First-principles data

LaSH (P-6m2), at 12 GPa by DD-r2SCANH → calculated band gap 3.07 eV
KAgZn2F6 (P4/mmm) by PBE0 → calculated band gap 5.45 eV
beta-CoB4O7, no spin by HSE06 → calculated band gap 0.00 eV
ZrSnPtS6 (P3m1) by HSE06 → calculated band gap 1.34 eV
Al6AsN5 (Cm) by HSE06@PBE → calculated band gap 2.17 eV
La2Cu2ZnCd (P-3m1) by HSE06 → calculated band gap 0.00 eV
LiLa2FeO6 (R-3) by HSEsol (remark: not the ground state) → calculated band gap 2.57 eV
CuAl2-type FeSn2 by PBEsol+DMFT → calculated band gap 0.00 eV